Computed values

Crystal & Space group & Method & Remark & Na₂CO₃–Li₂CO₃ mixing energy (C2/m endmembers as reference) [meV/atom] \\
\hline
NaLiCO3 & C2/m & DFT-PBE & doubtful: the cell and its end members may not have kept one structure & 50.04 \\